r2SCAN+rVV10 predicts that Ba2BiAs (Cmcm) has a n(As 4s) per atom summed over filled states of 1.8, an occupied As 4s band center relative to the Fermi level of -10.16 eV, a n(As 4p) per atom summed over filled states of 4.5 and an occupied As 4p band center relative to the Fermi level of -2.21 eV.